Calculated properties

Formula & Case & Theory & d(O–Cl) of the new bond in the product [angstrom] \\
\hline
α-quartz SiO2(0001) slab at a geminal hydroxyl coverage of 9.7 OH/nm² & etch step (*O)SiF3 + Cl2(g) → *OCl + SiClF3(g) (Cl2 breaking the last Si-O back bond; once the site has reacted with 1 HF), 1.44 nm² cell & r2SCAN+rVV10 & 1.68 \\